Simulation summary

* AlB2N2P in Imm2: DFT-r2SCAN calculated band gap 0.00 eV
* Pb2SnSi in P3m1: LAK calculated band gap 0.00 eV